Simulation summary

According to r2SCAN-L, Cd_W in huanzalaite (MgWO4) (1 in 4) (remark: doubtful: it includes the strain energy of another functional's geometry) has an energy of substitution of 11.58 eV.